First-principles data

Ti₂CrO₅ in No. 2, face: (0 1 0) by r2SCAN+U -> η_OER 1.58 V, reaction Gibbs energy ΔG of the OH-to-O step 0.85 eV, free energy of adsorption ΔG_ads of OH -1.04 eV